DFT results

* cubic indium oxide, Mo-for-In substitution, charge +2, spin 1/2, on the In site with 6 O at a mean 2.19 Å, about C2 symmetry, nucleus: In with 6 O at 2.10 to 2.44 Å, 3.44 Å from the atom with the most spin, mean of 2 alike: PBEsol on HSE06 geometries ¹¹⁵In nuclear quadrupole coupling constant -88.8 MHz, ∫(ρ↑ − ρ↓) dV over the atom's Voronoi cell 0.002 electrons